First-principles data

Compound, Symmetry, Method, Calculated density [g/cc], Energy above the convex hull of competing phases [meV/atom], Cohesive energy of the solid [eV/atom], D(EF) [per eV per atom]
LaScGe, P4/nmm, r2SCAN meta-GGA, 5.47, 9, 4.77, 0.59